DFT results

LaIrAl (No. 62)
functional: GGA-PBE
ΔHf: -0.82 eV/atom

Rb3Cu4Se4 (No. 12)
functional: GGA-PBE
ΔHf: -0.62 eV/atom

LaPrAl4 (F-43m)
functional: r²SCAN
ΔHf: -0.54 eV/atom

TlAsSe2 (No. 4)
functional: r²SCAN
ΔHf: -0.27 eV/atom

Sc4C2PI (No. 166)
functional: r²SCAN
ΔHf: -1.03 eV/atom

Y3Mo2Si3 (No. 193)
functional: r²SCAN
ΔHf: -0.52 eV/atom

half-Heusler FeTiTe
functional: r²SCAN+rVV10
ΔHf: -0.44 eV/atom

Cs3KCuCl5 (No. 99)
functional: rev-vdW-DF2
ΔHf: -1.79 eV/atom

vacancy-ordered double perovskite potassium hexachlorotitanate(IV)
functional: r²SCAN+rVV10
ΔHf: -2.15 eV/atom
expt.: formation enthalpy -1747 kJ/mol, or -2.012 eV/atom

Sr4Ca2Se3Cl6 (No. 12)
functional: r²SCAN+rVV10
ΔHf: -2.63 eV/atom

C11H9O10 (No. 148)
functional: r²SCAN
ΔHf: -0.74 eV/atom

PrRuSi (P4/nmm)
functional: r²SCAN
ΔHf: -0.82 eV/atom